corundum (Al₂O₃), Zn_{Al}-Hf_{Al} associate, charge +1, spin 1/2, about C1 symmetry, nucleus: O with 3 Al at 1.82 to 1.94 Å and 1 Zn at 1.92 Å, 3.09 Å from the atom with the most spin; r²SCAN on HSE06 geometries (remark: HSE06, which gave the structure, may spread the hole too far; in a test radical the isotropic part was over 25% off the all-electron value); isotropic ¹⁷O hyperfine constant A_iso -8.30 MHz; anisotropic part b of the ¹⁷O hyperfine interaction (A∥ = a_iso + 2b) -11.1 MHz
ferroelectric orthorhombic HfO₂, Y_{Hf}-Si_{Hf} associate, charge 0, spin 1/2, about C1 symmetry, nucleus: O with 1 Si at 1.71 Å and 3 Hf at 2.28 to 2.72 Å, 2.53 Å from the atom with the most spin; DFT-HSE06 (remark: a lower, rearranged state exists; the electron may be partly the host's own); isotropic ¹⁷O hyperfine constant A_iso -6.00 MHz; anisotropic part b of the ¹⁷O hyperfine interaction (A∥ = a_iso + 2b) -4.94 MHz; ¹⁷O NQCC -4.49 MHz; η_EFG 0.29; spin-up minus spin-down electron count in the atom's Voronoi cell 0.026 electrons; spin-up minus spin-down s occupation in the atom's PAW sphere 0.001 electrons
monoclinic ZrO2 [P21/c], Cl on O's site next to Y on Zr's site, charge -1, spin 1/2, on the O site with 3 Zr at a mean 2.09 Å, about C1 symmetry, nucleus: O with 4 Zr at 2.15 to 2.29 Å, 3.76 Å from the atom with the most spin; r²SCAN on HSE06 geometries (remark: in a test radical the isotropic part was over 25% off the all-electron value); isotropic ¹⁷O hyperfine constant A_iso -2.57 MHz; anisotropic part b of the ¹⁷O hyperfine interaction (A∥ = a_iso + 2b) -2.44 MHz